Simulation summary

crystal; theory; remark; segregation energy from the same defect in bulk CuAl2 (negative if bound) [eV]
diffusion of the pair of substitutional Ru and a vacancy on Cu sites along the (112)[1-10] symmetric tilt grain boundary in θ-CuAl2; PBEsol; not checked against measurements; -1.54